DFT results

We ran r²SCAN on the point defect Rh$_\text{Si}$ in 4H-SiC (4H polytype, hexagonal (h) Si site, charge +1) and found that its d_Rh–C (3 nearest C) is 1.98 angstrom, its harmonic rhodium–carbon stretch constant for the 3 closest carbon atoms is 10.0 eV/Å², its d(Rh–C) for the 4th nearest C atom is 2.00 angstrom and its Rh–C stretching force constant for the 4th nearest C atom is 9.8 eV/Å².